Calculated properties

CCTBA/clean Pd(111), adsorbed as the whole molecule, 0.61 per square nanometre / rev-vdW-DF2 (remark: partly dissociated, with a bond stretched by over 18%) / shortest adsorbate–surface C–Pd distance 1.99 Å